First-principles data

* Si(100)(2×1) with 0.5 ML OH and 0.5 ML H paired on each dimer, with OH confined to one side of the row, surface Si atom (bonded to 3 Si, and to N of the adsorbate; 2.8 Å below the adsorbate-free surface's top heavy atom) beside reacted NF3 (split into N (on Si) and 3 × F (on Si)), surface concentration Γ = 0.85 nm⁻²: r²SCAN+rVV10 (remark: other products may be lower) smallest bond length d(Si–Si) 2.35 Å, longest Si–Si bond 2.42 Å, surface–adsorbate Si–N bond length 1.79 Å